Simulation summary

Within PBEsol, SnGa2ZnO6 (R3) (+1% uniaxial strain parallel to [11-20]) is found to have a CBM effective mass of 0.20 mₑ.
SnFr2H6 (P-3m1) was studied in PBEsol, where its compression modulus equals 17 GPa.